DFT results

| crystal | case | method | remark | Fermi contact coupling of 17O at the atom carrying the most spin, charge state +1 [MHz] |
|---|---|---|---|---|
| oxygen interstitial near the heterointerface of an amorphous HfO2 film on amorphous In3GaZn2O8 | d = 5.9 Å from interface 1 into a-HfO2, first shell: 2 Hf / 1 O (charge +2), 3 Hf (charge -2) | HSE06 | one site in one model; this method missed its lab check | -67.3 |